Q: What does r2SCAN+rVV10 give for a surface Ga atom (bonded to 3 N, and to Cl of the adsorbate; 0.1 Å below the adsorbate-free surface's top heavy atom; one of 2 alike) beside intact adsorbed HfCl4 on clean GaN(101̄0) (coverage 1.01 × 10¹⁴ cm⁻²)?
A: The minimum Ga–N bond length is 1.89 Å, the d_max(Ga–N) is 1.94 Å and the surface–adsorbate Ga–Cl bond length is 2.36 Å.